Computed values

| compound | system | method | remark | result |
|---|---|---|---|---|
| amorphous indium zinc oxide with an atomic In:Zn ratio of 1:2 | O atom (bonded to 2 In and 2 Zn; 3.55 Å from the defect) at interstitial H (charge -1; as a hydroxyl; nearest metals Zn at 2.5 Å, In at 2.8 Å, Zn at 2.9 Å, Zn at 3.1 Å and In at 3.1 Å) | LAK on r²SCAN geometries | such values missed their lab check; a learned potential made the glass; it may ionize in a larger cell; metals trap two of the electrons, and in HSE06 such forms are almost never as stable as charge +1 | nuclear quadrupole coupling constant C_Q of ¹⁷O -2.24 MHz |
| amorphous In-Ga-Zn oxide (In:Ga:Zn = 3:2:1) | O atom (bonded to 2 In, 1 Ga and 1 Zn; to 1 In, 1 Ga and 1 Zn without the defect; 2.49 Å from the defect) at interstitial H (charge -1; as H on metal; nearest metals In at 1.8 Å, Ga at 2.4 Å, Ga at 2.9 Å, In at 2.9 Å and Zn at 3.0 Å) | HSE06 on r²SCAN geometries | such values missed their lab check; a learned potential made the glass; usually not the lowest form at this charge | nuclear quadrupole coupling constant C_Q of ¹⁷O -4.63 MHz |
| amorphous In-Zn oxide (In:Zn = 1:3) | O atom (bonded to 2 In and 2 Zn; 3.47 Å from the defect) at an O vacancy (charge 0; the missing O was bonded to 3 In and 1 Zn; nearest metals In at 1.8 Å, In at 2.0 Å, Zn at 2.5 Å, In at 2.7 Å and In at 3.5 Å) | LAK on r²SCAN geometries | such values missed their lab check; a learned potential made the glass; it may ionize in a larger cell | nuclear quadrupole coupling constant C_Q of ¹⁷O 2.26 MHz |
| amorphous gallium zinc oxide with an atomic Ga:Zn ratio of 1:1 | O atom (bonded to 2 Ga and 1 Zn; 3.28 Å from the defect) at an O vacancy holding one H (charge -1; as H on metal; the missing O was bonded to 2 Ga and 2 Zn; nearest metals Ga at 1.7 Å, Zn at 2.1 Å, Ga at 2.3 Å, Zn at 2.4 Å and Zn at 2.8 Å) | LAK on r²SCAN geometries | such values missed their lab check; a learned potential made the glass; it may ionize in a larger cell; metals trap two of the electrons | nuclear quadrupole coupling constant C_Q of ¹⁷O 4.30 MHz |
| amorphous gallium zinc oxide with an atomic Ga:Zn ratio of 2:1 | O atom (bonded to 2 Ga and 1 Zn; 2.78 Å from the defect) at interstitial H (charge -1; as a hydroxyl; nearest metals Ga at 2.5 Å, Zn at 2.6 Å, Ga at 2.7 Å, Zn at 2.7 Å and Zn at 2.9 Å) | HSE06 on r²SCAN geometries | such values missed their lab check; a learned potential made the glass; metals trap two of the electrons; includes a lasting rearrangement of the glass | nuclear quadrupole coupling constant C_Q of ¹⁷O 6.03 MHz |
| amorphous mixed oxide of indium, gallium and zinc in the atomic proportions 1:4:1 | O atom (bonded to 1 In and 2 Ga; 3.58 Å from the defect) at an O vacancy holding two H (charge +2; as one H on metal and a hydroxyl; the missing O was bonded to 1 In, 1 Ga and 2 Zn; nearest metals Zn at 1.9 Å, Zn at 2.0 Å, Ga at 2.2 Å, In at 2.4 Å and Ga at 3.5 Å) | r2SCAN | such values missed their lab check; a learned potential made the glass; the structure isn't a minimum in HSE06 | nuclear quadrupole coupling constant C_Q of ¹⁷O 5.18 MHz; asymmetry parameter η of the electric field gradient tensor 0.15 |
| amorphous indium gallium oxide with an atomic In:Ga ratio of 1:2 | O atom (bonded to 1 In and 2 Ga; 3.21 Å from the defect) at an O vacancy holding one H (charge -1; as H on metal; the missing O was bonded to 1 In and 2 Ga; nearest metals Ga at 1.6 Å, In at 1.7 Å, Ga at 2.1 Å, Ga at 3.2 Å and Ga at 3.8 Å) | LAK on r²SCAN geometries | such values missed their lab check; a learned potential made the glass; metals trap two of the electrons, and in HSE06 such forms are almost never as stable as charge +1 | nuclear quadrupole coupling constant C_Q of ¹⁷O 4.25 MHz |
| amorphous indium zinc oxide with an atomic In:Zn ratio of 1:5 | O atom (bonded to 1 In and 3 Zn at 1.96 to 2.12 Å), no defects, quench #5 | LAK on r²SCAN geometries | such values missed their lab check; a learned potential made the glass | nuclear quadrupole coupling constant C_Q of ¹⁷O 1.85 MHz |
| amorphous indium zinc oxide with an atomic In:Zn ratio of 1:1 | O atom (bonded to 3 In; 2.49 Å from the defect) at an O vacancy (charge +2; the missing O was bonded to 4 In; nearest metals In at 2.3 Å, In at 2.5 Å, In at 2.7 Å, In at 2.8 Å and Zn at 3.1 Å) | LAK on r²SCAN geometries | such values missed their lab check; a learned potential made the glass; includes a lasting rearrangement of the glass | nuclear quadrupole coupling constant C_Q of ¹⁷O 5.66 MHz |
| amorphous indium gallium oxide with an atomic In:Ga ratio of 1:5 | O atom (bonded to 3 Ga; 3.05 Å from the defect) at an O vacancy holding one H (charge -1; as H on metal; the missing O was bonded to 3 Ga; nearest metals Ga at 1.7 Å, Ga at 1.8 Å, Ga at 2.2 Å, In at 3.2 Å and Ga at 3.4 Å) | r2SCAN | such values missed their lab check; a learned potential made the glass; metals trap two of the electrons, and in HSE06 such forms are almost never as stable as charge +1 | nuclear quadrupole coupling constant C_Q of ¹⁷O 5.84 MHz; asymmetry parameter η of the electric field gradient tensor 0.29 |
| amorphous indium gallium oxide with an atomic In:Ga ratio of 3:1 | O atom (bonded to 3 In and 1 Ga; 3.00 Å from the defect) at an O vacancy with one H 3.6 Å away (charge -1; as H on metal; the missing O was bonded to 3 In and 1 Ga; the metals nearest to the vacant site are Ga at 1.3 Å, In at 1.7 Å, In at 2.6 Å, In at 2.6 Å and In at 3.7 Å) | LAK on r²SCAN geometries | such values missed their lab check; a learned potential made the glass; metals trap two of the electrons, and in HSE06 such forms are almost never as stable as charge +1 | nuclear quadrupole coupling constant C_Q of ¹⁷O 2.79 MHz |
| amorphous In-Ga oxide (In:Ga = 1:1) | O atom (bonded to 2 In and 1 Ga at 1.83 to 2.15 Å), defect-free, quenched sample 8 | LAK on r²SCAN geometries | such values missed their lab check; a learned potential made the glass | nuclear quadrupole coupling constant C_Q of ¹⁷O 3.89 MHz |
| amorphous In-Ga-Zn oxide (In:Ga:Zn = 2:3:1) | O atom (bonded to 3 In at 2.05 to 2.10 Å), defect-free, quenched sample 3 | r²SCAN with semicore states | such values missed their lab check; a learned potential made the glass | nuclear quadrupole coupling constant C_Q of ¹⁷O 5.78 MHz |
| amorphous mixed oxide of indium, gallium and zinc in the atomic proportions 1:3:2 | O atom (bonded to 2 Ga and 1 Zn at 1.81 to 1.93 Å), no defects, quench #6 | LAK on r²SCAN geometries | such values missed their lab check; a learned potential made the glass | nuclear quadrupole coupling constant C_Q of ¹⁷O 4.61 MHz |
| amorphous InGaZnO4 with a low mass density of 5.53 g cm⁻³ | O atom (bonded to 2 Ga and 1 Zn; 2.73 Å from the defect) at interstitial H (charge -1; as H on metal; nearest metals Ga at 1.5 Å, Ga at 2.7 Å, Ga at 2.8 Å, Ga at 3.2 Å and Zn at 3.3 Å) | LAK on r²SCAN geometries | such values missed their lab check; a learned potential made the glass; usually not the lowest form at this charge; includes a lasting rearrangement of the glass | nuclear quadrupole coupling constant C_Q of ¹⁷O 3.84 MHz |
| amorphous gallium zinc oxide with an atomic Ga:Zn ratio of 1:5 | O atom (bonded to 1 Ga and 2 Zn; 3.59 Å from the defect) at an O vacancy holding one H (charge -1; as H on metal; the missing O was bonded to 4 Zn; nearest metals Zn at 1.6 Å, Zn at 1.8 Å, Zn at 2.1 Å, Zn at 2.3 Å and Zn at 3.1 Å) | r2SCAN | such values missed their lab check; a learned potential made the glass; it may ionize in a larger cell; metals trap two of the electrons, and in HSE06 such forms are almost never as stable as charge +1 | nuclear quadrupole coupling constant C_Q of ¹⁷O 4.98 MHz; asymmetry parameter η of the electric field gradient tensor 0.45 |
| amorphous indium zinc oxide with an atomic In:Zn ratio of 5:1 | O atom (bonded to 3 In and 1 Zn; 3.99 Å from the defect) at an O vacancy holding one H (charge -1; as H on metal; the missing O was bonded to 4 In; nearest metals In at 1.7 Å, In at 2.4 Å, In at 2.4 Å, In at 2.8 Å and Zn at 3.4 Å) | r2SCAN | such values missed their lab check; a learned potential made the glass; metals trap two of the electrons, and in HSE06 such forms are almost never as stable as charge +1 | nuclear quadrupole coupling constant C_Q of ¹⁷O 1.78 MHz; asymmetry parameter η of the electric field gradient tensor 0.84 |
| amorphous mixed oxide of indium, gallium and zinc in the atomic proportions 1:3:6 | O atom (bonded to 1 In, 1 Ga and 1 Zn; 3.60 Å from the defect) at an O vacancy (charge 0; the missing O was bonded to 1 In, 1 Ga and 2 Zn; nearest metals In at 1.6 Å, Ga at 1.9 Å, Zn at 2.1 Å, Zn at 2.1 Å and Zn at 3.5 Å) | HSE06 on r²SCAN geometries | such values missed their lab check; a learned potential made the glass | nuclear quadrupole coupling constant C_Q of ¹⁷O 3.80 MHz |
| amorphous gallium zinc oxide with an atomic Ga:Zn ratio of 5:1 | O atom (bonded to 3 Ga at 1.84 to 1.99 Å) (the lower in coupling of 2 such), no defects, quench #5 | LAK on r²SCAN geometries | such values missed their lab check; a learned potential made the glass | nuclear quadrupole coupling constant C_Q of ¹⁷O 3.59 MHz |
| amorphous indium zinc oxide with an atomic In:Zn ratio of 2:1 | O atom (bonded to 3 In and 1 Zn; 3.53 Å from the defect) at interstitial H (charge -1; as a hydroxyl; nearest metals Zn at 2.3 Å, Zn at 2.4 Å, Zn at 2.7 Å, In at 2.7 Å and In at 3.0 Å) | r2SCAN | such values missed their lab check; a learned potential made the glass; it may ionize in a larger cell; metals trap two of the electrons, and in HSE06 such forms are almost never as stable as charge +1 | nuclear quadrupole coupling constant C_Q of ¹⁷O 2.89 MHz; asymmetry parameter η of the electric field gradient tensor 0.73 |
| amorphous Ga-Zn oxide (Ga:Zn = 1:2) | O atom (bonded to 1 Ga and 3 Zn; 2.43 Å from the defect) at an O vacancy holding one H (charge -1; as H on metal; the missing O was bonded to 1 Ga and 3 Zn; nearest metals Zn at 1.8 Å, Zn at 1.9 Å, Ga at 2.3 Å, Zn at 2.4 Å and Zn at 3.3 Å) | HSE06 on r²SCAN geometries | such values missed their lab check; a learned potential made the glass; metals trap two of the electrons, and in HSE06 such forms are almost never as stable as charge +1; includes a lasting rearrangement of the glass | nuclear quadrupole coupling constant C_Q of ¹⁷O -2.97 MHz |
| amorphous indium gallium oxide with an atomic In:Ga ratio of 2:1 | O atom (bonded to 3 In; 3.86 Å from the defect) at an O vacancy with one H 4.1 Å away (charge -1; as H on metal; the missing O was bonded to 1 In and 2 Ga; the metals nearest to the vacant site are In at 1.6 Å, In at 1.6 Å, In at 2.9 Å, In at 3.2 Å and Ga at 3.5 Å) | r2SCAN | such values missed their lab check; a learned potential made the glass; metals trap two of the electrons, and in HSE06 such forms are almost never as stable as charge +1 | nuclear quadrupole coupling constant C_Q of ¹⁷O 6.04 MHz; asymmetry parameter η of the electric field gradient tensor 0.65 |
| non-crystalline Ga2O3 | O atom (of a hydroxyl; neighbours Ga at 1.96 Å (which has 5 O), Ga at 2.05 Å (6 O), Ga at 2.14 Å (5 O); H at 0.992 Å; 0.99 Å from the defect) at interstitial H (charge +1; as a hydroxyl; nearest metals Ga at 2.4 Å, Ga at 2.4 Å, Ga at 2.5 Å, Ga at 2.5 Å and Ga at 2.6 Å) | r2SCAN | such values missed their lab check; a learned potential made the glass | nuclear quadrupole coupling constant C_Q of ¹⁷O -4.23 MHz; asymmetry parameter η of the electric field gradient tensor 0.55 |
| amorphous mixed oxide of indium, gallium and zinc in the atomic proportions 2:1:2 | O atom (bonded to 1 Ga and 3 Zn at 1.88 to 2.06 Å), no defects, quench #5 | LAK on r²SCAN geometries | such values missed their lab check; a learned potential made the glass; the sign means little, as η is near 1 | nuclear quadrupole coupling constant C_Q of ¹⁷O 2.90 MHz |